Ge (Fd-3m, No. 227), [100] tensile test under a steady hydrostatic tensile preload of 2 GPa, otherwise free to deform, stress and strain zeroed after preloading | r²SCAN | shortest Ge-Ge distance (among the unstrained crystal's neighbours, at the highest stress): 2.68 Å | longest Ge-Ge distance (among the unstrained crystal's neighbours, at the highest stress): 2.68 Å